DFT results

- Ca2Nb2O7 (space group Fd-3m), substitutional Cu on the Ca site, 1 in every 8 substituted: GAM (remark: doubtful: it includes the strain energy of another functional's geometry) substitution energy 5.75 eV